First-principles data

| Formula | Case | Method | Remark | H-O distance at the transition state (a bond that the reaction forms) [Å] | Mo-H distance at the transition state (a bond that the reaction forms) [Å] | H-H distance at the transition state (a bond that the reaction breaks) [Å] | Lower bound on the transition state's imaginary frequency [cm-1] |
|---|---|---|---|---|---|---|---|
| amorphous Si3N4 with 4.3 NH2 and 4.3 NH per nm², carrying the product of N-H* + MoO2(acac)2 → N-MoO2(acac)* + Hacac | reaction MoO2(acac)* + H2 → MoHO(OH)(acac)*, A = 2.33 nm² per cell | r²SCAN+rVV10 | one patch of a glass that a learned potential made; the precursor's own reaction is doubtful; the reference surface relaxed to a lower form; the slab has a lower form | 1.25 | 1.95 | 1.05 | 1457 |